D03 Fe3Co (Fm-3m) by r²SCAN => largest atom-resolved magnetic moment 2.87 μB, volume magnetization μ_0M 2.48 T, magnitude of the spin polarisation of the Fermi-level density of states 21 %, energy advantage of parallel spin alignment over the best alternative arrangement 309 meV per magnetic atom [measured: Fe3Co (phase not stated): saturation magnetisation 2.504 T (298 K)]
cubic TiVMo2 (F-43m) by GGA-PBE => ΔH_f -0.1 eV per atom